FeRu2Sn3 (Imma) was studied in r2SCAN (remark: doubtful: it includes the strain energy of another functional's geometry), where its enthalpy of mixing ΔH_mix from the P6/mmm end members FeSn and RuSn equals -133.0 meV/atom.